DFT results

compound & space group & theory & remark & formation energy [eV/atom] \\
\hline
orthorhombic Ti₃HfN₂ & #38 & PET-OMAD-S (machine-learned potential) & - & -1.44 \\
trigonal Si₂CGe & #156 & LDA & doubtful: it includes the strain energy of another functional's geometry & 0.42 \\